{"formula": "Hf3CSb", "sg": "Cmcm", "case": "(100) surface, 5.2 Å film", "xc": "HSE", "electron work function [eV]": 3.59}
{"formula": "Ca2Zr3O8", "sg": "C2/m", "case": "(100) surface, 5.2 Å film", "xc": "HSE", "electron affinity χ [eV]": 0.72}
{"formula": "Cd₂Pb₂Se₅Sn (112̄0) surface", "sg": "R3̄m", "case": "8.4 Å film", "xc": "HSE", "remark": "doubtful: it includes the strain energy of another functional's geometry", "surface energy [J/m^2]": 0.18}
{"formula": "FeRhSe₂", "sg": "P4̄m2", "case": "two-dimensional structure, 3 layers", "xc": "PBEsol+DMFT", "largest paramagnetic-state d-shell local moment at long times [μB]": 0.477, "largest instantaneous d-shell moment m_inst [μB]": 1.963, "ratio of the quasiparticle effective mass to the band mass": 1.402}
{"formula": "Nb2MoCo", "sg": "Fm-3m", "case": "(110) surface, 4.4 Å film", "xc": "GGA-PBEsol", "magnetization M [μB per atom]": 0.08}
{"formula": "Y3LuS4Te2", "sg": "C2", "xc": "GGA-PBEsol", "remark": "doubtful: it relaxed to a cell whose proportions differ from the given one's by over 8%", "bulk modulus K [GPa]": 50}
{"formula": "RuFeP2", "sg": "Pmc21", "xc": "r²SCAN", "vL (polycrystal) [km s⁻¹]": 7.126, "transverse sound velocity vt of the polycrystalline aggregate [km s⁻¹]": 4.091, "elastic Debye temperature θD [K]": 585.8}
{"formula": "Ag₂Al (100) surface", "sg": "C2/c", "case": "7.1 Å film", "xc": "GGA-PBEsol", "electron work function [eV]": 4.39}
{"formula": "TaV₂W₃", "sg": "P4/mmm", "case": "neutral vacant vanadium site, 24-atom cell, from the pure elements", "xc": "r²SCAN+SOC", "E_f [eV]": 4.21}
{"formula": "Y2TiPd9", "sg": "P4/mmm", "case": "neutral Pd vacancy (site 2 of 4), 24-atom cell", "xc": "MS-PBEl", "average DOS within approximately ±0.4 eV of the Fermi level [states/eV per atom]": 0.495}
{"formula": "Cu₂MnRb₂Te₄ (110) surface", "sg": "C2/m", "case": "7.6 Å film", "xc": "GGA-PBEsol", "average DOS within approximately ±0.2 eV of the Fermi level [states/eV per atom]": 0.251, "spin polarisation of the electronic states near the Fermi level [%]": 65.97, "maximum spin magnetic moment on a single atom [μB]": 3.167}
{"formula": "C₃Ti₃V", "sg": "Cmcm", "case": "hafnium on the titanium site (site 2 of 2), 1 in 12", "xc": "r²SCAN", "average DOS within approximately ±0.4 eV of the Fermi level [states/eV per atom]": 0.413}